Calculated properties

With r²SCAN, we obtain for an O atom (bonded to 1 In, 1 Ga and 1 Zn; 3.10 Å from the defect) at an O vacancy holding one H (charge -1; as H on metal; the missing O was bonded to 2 In and 1 Zn; nearest metals In at 1.8 Å, In at 1.8 Å, Zn at 2.0 Å, Ga at 3.0 Å and Ga at 3.4 Å) in a-InGaZnO₄ cooled at a rate of 3 × 10¹² K/s (remark: not checked against measurements; a learned potential made the glass; metals trap two of the electrons, and in HSE06 such forms are almost never as stable as charge +1; without the cell's charged background, about 0.2 eV higher per unit of positive charge; with the core hole its sign may differ) an initial-state O 1s core-level binding energy shift relative to the O average in the defect-free film of 0.00 eV and an initial-state ΔBE(O 1s) vs. the same atom without the defect of 0.04 eV.
With HSE06 on r²SCAN+rVV10 geometries, we obtain for layered hexagonal GaN doped with 8.33 cat% Y, held flat (epitaxial constraint: wurtzite-phase (0001), biaxial strain -1%, single quasirandom configuration, Ga₄₄Y₄N₄₈) (remark: this method missed its lab check) a computed energy band gap (counting any defect levels) of 3.18 eV.
Calculations on an m-Hf₀.₅Zr₀.₅O₂ (011) slab in vacuum (P21/c, 4 cation layers) (alternating Hf and Zr planes, bare surfaces) with r²SCAN+rVV10 (remark: not checked against measurements) yield an interlayer spacing between cation layers 1 and 2 (numbered from the surface, averaged over both faces) of 1.204 Å and an interlayer spacing between cation layers 2 and 3 (numbered from the surface, averaged over both faces) of 2.411 Å.
With harmonic transition-state theory on rev-vdW-DF2, we obtain for formation of TiCl₃* and C₂H₆* from Ti(C₂H₅)Cl₃* and H* on Al-terminated γ-TiAl(110) (remark: this method missed its lab check on barriers; a much lower path may exist) a log₁₀(k_1/s⁻¹), forward step, per site with θ = 1 for each adsorbed reactant, T = 200 °C of -0.4, a log₁₀(k_1/s⁻¹), forward step, per site with θ = 1 for each adsorbed reactant, T = 300 °C of 2.0, a log₁₀(k_1/s⁻¹), forward step, per site with θ = 1 for each adsorbed reactant, T = 400 °C of 3.8 and a log10 of the backward rate constant in site⁻¹ s⁻¹ at 300 °C and unit coverages of 1.8.
With TASK, we obtain for amorphous In-Sn oxide (In:Sn = 5:1) (remark: a learned potential made the glass; not checked against measurements) an average effective mass of electrons of 0.233 m_0.
Calculations on I atom transfer from adsorbed AlClI₃ to the Al-terminated Al₃Ta(110) surface, leaving AlClI₂* with optB88-vdW//rev-vdW-DF2 (remark: this method puts whole depositions too far uphill; a bond is so stretched that an adsorbate may be little more than its pieces) yield a ΔE_r (each adsorbed species calculated separately) of -0.73 eV.
Calculations on the first transition state in the aqueous cleavage of the Ge-O bond of GeH3-OH by H2O2 (keeping its O-O bond) (3 further explicit waters, etchant at 1 mol/L, associative path; at this point: Ge-O forms and 4 H transfers) with ωB97M-V/SMD//B3LYP-D4 yield a WBI of the Ge–O bond to the leaving group of 0.48, a net atomic charge of the germanium centre from intrinsic atomic orbitals of 0.79 e, an IAO charge on the leaving O of -0.89 e and a WBI of the forming Ge–O bond of 0.38.
Calculations on an O atom (bonded to 1 In and 2 Ga; 3.08 Å from the defect) at interstitial H (charge -1; as H on metal; nearest metals In at 1.8 Å, Ga at 2.7 Å, Ga at 2.7 Å, Zn at 2.8 Å and Zn at 2.9 Å) in amorphous In-Ga-Zn oxide (In:Ga:Zn = 1:3:2) with r²SCAN (remark: such values missed their lab check; a learned potential made the glass; usually not the lowest form at this charge) yield a ¹⁷O quadrupole coupling constant (C_Q) of 4.97 MHz and a quadrupole asymmetry parameter η of 0.30.
Calculations on H⁺ release from aqueous [Cd(H₂PO₄)(H₂O)₅]⁺ to form dissolved [Cd(HPO₄)(H₂O)₅] (ligand, in any protonation state: phosphate) with r²SCAN-D4/SMD//B3LYP-D4 with 12 explicit outer waters (remark: the same calculation in ωB97M-V/SMD missed its lab check; the method's mean absolute error on like measurements is 2.6 log units) yield a pK_a at 25 °C of 2.7.
With PBEsol with a finer k-mesh on r²SCAN+rVV10 geometries, we obtain for a shorted capacitor of wurtzite Al0.75Sc0.25N (0001) between Co(0001) electrodes (8 cation planes thick, ordered alloy with zigzag chains of the rarer cation, hcp Co strained to fit the film, abrupt single-domain model) (remark: the same calculation in HSE06 missed its lab check; an electrode reconstructed) a conduction-band offset from the electrode Fermi level (P away from the interface) of 1.69 eV, a Schottky barrier for electrons Φ_Bn (P toward the contact) of 1.97 eV, a p-type Schottky barrier with polarisation pointing away from the interface of 1.91 eV and a depth of the valence-band maximum below the electrode Fermi level (P toward the interface) of 1.64 eV.
With RPBE//rev-vdW-DF2, we obtain for Al(CH₃)₂ on Al/Rh-terminated RhAl(110) (remark: the same calculation in rev-vdW-DF2 missed its lab check) a formation energy relative to Al(s), CH₄(g) and H₂(g) of 0.62 eV.
With LAK with a full core hole on r²SCAN geometries, we obtain for an O atom (neighbours In at 2.06 Å (which has 5 O), In at 2.12 Å (5 O), In at 2.14 Å (5 O); 2.24 Å from the defect) at an O vacancy (charge +2; the missing O was bonded to 4 In; nearest metals In at 2.3 Å, In at 2.3 Å, In at 2.5 Å, In at 2.6 Å and Ga at 3.7 Å) in amorphous oxide with a metal composition of In:Ga:Zn = 4:1:1 (broadening of 1 eV, energy axis shifted so the ZnO peak matches experiment) (remark: not checked against measurements; a learned potential made the glass) an O K-edge XANES peak height (absolute cross section, peak 1 of 3) of 1.08 Mb, a X-ray absorption cross-section σ at the 2nd of 3 O K-edge peaks of 0.70 Mb and an absolute height of the 3rd of 3 oxygen K-edge absorption peaks of 0.51 Mb.
With PBEsol (partly with r²SCAN force constants) + T-matrix and Boltzmann transport, we obtain for a copper interstitial defect (Cuᵢ) in zinc(II) oxide (ZnO) (+1 charge state, 1 × 10²⁰ defects per cm³, at 300 K within the relaxation time approximation, excluding scattering by free carriers) (remark: the same calculation in r2SCAN missed its lab check on dopants that give free carriers; the defect's scattering is probably a little low) a ν at 50% cumulative κ_L of 2.1 THz and a MFP below which phonons contribute 50% of the lattice thermal conductivity of 55 nm.
Calculations on Si on the W site at the coincidence interface between tetragonal WSi₂(110) and Ta-terminated TaN(0001) in the WC structure (substituting on the most compressed W site, one antisite atom per 0.71 nm², matched at 4:9 surface cells, rotated by 0.2°, TaN strained by 3.1% and 2.3%) with r²SCAN (remark: not checked against measurements; an idealized interface, with no sites tried inside the TaN) yield an energy of the segregated solute minus that of the solute on a substitutional site in bulk WSi₂ of -0.87 eV.
With RPBE on r²SCAN+rVV10 geometries, we obtain for a polar Pca2_1 Hf₀.₅Zr₀.₅O₂(001) slab between the (110) faces of two molybdenum electrodes shorted together (8 cation planes thick, ordered alloy, bcc Mo strained to fit the film, abrupt single-domain model, polarization counted from cubic fluorite, with 1/2 O removed and 1/2 N added for each outermost cation at its top interface) (remark: not checked against measurements; such voltages were far off in lab checks, mostly with the wrong sign) a built-in potential at zero displacement field (top minus bottom electron barrier) of -0.09 V.
With RPBE//rev-vdW-DF2, we obtain for Al(iPr-amd)(CH3) adsorbed on Al-terminated θ-CuAl2(001) (iPr-amd: N,N'-diisopropylacetamidinate) (remark: the same calculation in rev-vdW-DF2 missed its lab check) a formation energy relative to Al(s), CH₄(g), NH₃(g) and H₂(g) of 9.01 eV.